MoTeCl2O2F4 (space group Cm) | r2SCAN+rVV10 | V/N: 17.8 Å3/atom
LiMoRuIn (space group F-43m) | r2SCAN+rVV10 | compression modulus: 172 GPa
In2TeS4 (space group I4/m) | HSE06 | calculated VBM–CBM gap: 2.39 eV
Hg2GeTe4 (space group I-42m), start: r²SCAN, carriers: electrons | G₀W₀@r2SCAN, with spin-orbit coupling where it matters, averaged at 300 K, over all directions | average electron effective mass me* from G0W0: 0.12 mₑ